First-principles data

Task: estimate the r2SCAN+rVV10 result for Sn₂Sc₂O₇ (P2₁/m).
Answer: density 4.97 g/cm³, energy above competing phases 254 meV/atom and cohesive energy 5.80 eV/atom

Q: What does r2SCAN+rVV10 give for Cu₂Li₅Ge₂ (P3̄m1)?
A: The density is 4.17 g/cm³, the energy above competing phases is 1 meV/atom, the cohesive energy is 3.03 eV/atom and the states at Fermi level is 0.14 per eV per atom.

Task: estimate the DFT-r2SCAN result for ScMoO4 (P2/c).
Answer: density 5.04 g/cm³, energy above competing phases 54 meV/atom and cohesive energy 6.31 eV/atom

Task: estimate the DFT-r2SCAN result for HgCd3O4 (Pm-3m).
Answer: density 9.34 g/cm³, energy above competing phases 61 meV/atom, cohesive energy 2.87 eV/atom and states at Fermi level 0.12 per eV per atom

Task: estimate the DFT-r2SCAN result for V5S4 (I4/m).
Answer: density 4.77 g/cm³, energy above competing phases 96 meV/atom, cohesive energy 4.99 eV/atom and states at Fermi level 0.29 per eV per atom

Task: estimate the DFT-PBEsol result for Ti₅Sb₃ (Pnma).
Answer: density 6.80 g/cm³, energy above competing phases -2 meV/atom and states at Fermi level 0.76 per eV per atom

Task: estimate the r2SCAN+rVV10 result for Ti3Sn (Pm-3m) (no spin).
Answer: density 6.13 g/cm³, cohesive energy 4.87 eV/atom and states at Fermi level 1.01 per eV per atom
In experiments on Ti3Sn (P63/mmc), the density is 6 g/cm³.

Q: What does r2SCAN+rVV10 give for Fe₄YGe₂ (Pnnm)?
A: The density is 7.28 g/cm³, the energy above competing phases is 45 meV/atom, the cohesive energy is 4.91 eV/atom and the states at Fermi level is 0.45 per eV per atom.

Task: estimate the DFT-r2SCAN result for Fe₃Th₂B₆ (Cmmm).
Answer: density 9.08 g/cm³, energy above competing phases 45 meV/atom, cohesive energy 6.14 eV/atom and states at Fermi level 0.34 per eV per atom

Task: estimate the DFT-r2SCAN result for YBiO3 (R3c).
Answer: density 7.23 g/cm³, energy above competing phases 65 meV/atom and cohesive energy 5.52 eV/atom

Task: estimate the DFT-r2SCAN result for TiTbSi (P4/nmm).
Answer: density 6.26 g/cm³, energy above competing phases -33 meV/atom and states at Fermi level 0.41 per eV per atom

Q: What does DFT-r2SCAN give for Fe3Al8 (C2/c)?
A: The density is 4.29 g/cm³, the energy above competing phases is 10 meV/atom, the cohesive energy is 4.12 eV/atom and the states at Fermi level is 0.24 per eV per atom.

Q: What does DFT-r2SCAN give for scheelite-type lutetium orthoarsenate?
A: The density is 7.76 g/cm³, the energy above competing phases is 8 meV/atom and the cohesive energy is 5.67 eV/atom.

Q: What does DFT-r2SCAN give for Ta4InC2 (Cmcm)?
A: The density is 13.95 g/cm³, the energy above competing phases is 260 meV/atom, the cohesive energy is 7.40 eV/atom and the states at Fermi level is 0.42 per eV per atom.

Task: estimate the DFT-r2SCAN result for Pb₂Pd₃As (Cmc2₁).
Answer: density 11.11 g/cm³, energy above competing phases -40 meV/atom, cohesive energy 3.82 eV/atom and states at Fermi level 0.30 per eV per atom

Task: estimate the DFT-r2SCAN result for YMgZn (P-62m).
Answer: density 4.38 g/cm³, energy above competing phases -20 meV/atom, cohesive energy 2.76 eV/atom and states at Fermi level 0.70 per eV per atom

Task: estimate the DFT-r2SCAN result for dialuminum triselenide (Al₂Se₃) (Cc).
Answer: density 3.82 g/cm³, energy above competing phases -44 meV/atom and cohesive energy 3.97 eV/atom
When it is measured, the density is 3.91 g/cm³ (monoclinic). When Al2Se3 (phase not stated) is measured, the cohesive energy is 3.93 eV per atom (heats of formation).

Q: What does DFT-r2SCAN give for Ir₃Li (Imm2)?
A: The density is 17.82 g/cm³, the energy above competing phases is -43 meV/atom, the cohesive energy is 5.94 eV/atom and the states at Fermi level is 0.66 per eV per atom.

Task: estimate the DFT-r2SCAN result for CdPtMg (P6₃/mmc).
Answer: density 10.53 g/cm³, energy above competing phases 62 meV/atom, cohesive energy 3.37 eV/atom and states at Fermi level 0.30 per eV per atom

Task: estimate the DFT-r2SCAN result for RbP₃O₈ (P3̄).
Answer: density 3.27 g/cm³, energy above competing phases 1 meV/atom and cohesive energy 5.04 eV/atom

Task: estimate the DFT-r2SCAN result for Ga₂Nb₅Sb (I4/mcm).
Answer: density 8.53 g/cm³, energy above competing phases -13 meV/atom, cohesive energy 5.48 eV/atom and states at Fermi level 0.21 per eV per atom

Q: What does DFT-r2SCAN give for Sn₈Pd₄₀Y₇La (I4/mmm)?
A: The density is 9.79 g/cm³, the energy above competing phases is 24 meV/atom, the cohesive energy is 4.69 eV/atom and the states at Fermi level is 0.16 per eV per atom.

Q: What does r2SCAN+rVV10 give for MoCu₂O₄ (Fddd)?
A: The density is 4.91 g/cm³, the energy above competing phases is 87 meV/atom and the cohesive energy is 5.03 eV/atom.

Q: What does r2SCAN+rVV10 give for SnBi₂Te₄ (R3̄m)?
A: The density is 7.29 g/cm³, the energy above competing phases is 0 meV/atom and the cohesive energy is 2.93 eV/atom.
Measurements on it find a density of 7.49 g/cm³ (trigonal, calculated from lattice parameters).

Task: estimate the DFT-r2SCAN result for Mn₈Ge (I4/mmm) (non-spin-polarized).
Answer: density 8.72 g/cm³, cohesive energy 2.86 eV/atom and states at Fermi level 1.142 per eV per atom

Q: What does DFT-r2SCAN give for AgSbTeO2F6 (P21/c)?
A: The density is 4.92 g/cm³, the energy above competing phases is 30 meV/atom and the cohesive energy is 3.58 eV/atom.

Q: What does r2SCAN+rVV10 give for SnTi₂Sc (Cmcm)?
A: The density is 5.30 g/cm³, the energy above competing phases is -2 meV/atom, the cohesive energy is 4.84 eV/atom and the states at Fermi level is 0.64 per eV per atom.

Task: estimate the r2SCAN+rVV10 result for Tm₃O₄Cl (Cmcm).
Answer: density 7.96 g/cm³ and energy above competing phases 26 meV/atom

Q: What does DFT-r2SCAN give for Rh₃DyB (Pm3̄m)?
A: The density is 11.04 g/cm³, the energy above competing phases is -52 meV/atom and the states at Fermi level is 0.60 per eV per atom.

Task: estimate the DFT-r2SCAN result for WMo2NiB3 (Cmcm).
Answer: density 10.80 g/cm³, energy above competing phases 1 meV/atom, cohesive energy 6.56 eV/atom and states at Fermi level 0.33 per eV per atom

Task: estimate the DFT-r2SCAN result for Zn3(AsO4)(BO3) (Pna21).
Answer: density 4.94 g/cm³, energy above competing phases 22 meV/atom and cohesive energy 4.55 eV/atom

Task: estimate the DFT-r2SCAN result for SnZnCu₂TeSe₃ (Cm).
Answer: density 5.74 g/cm³, energy above competing phases 28 meV/atom and cohesive energy 3.21 eV/atom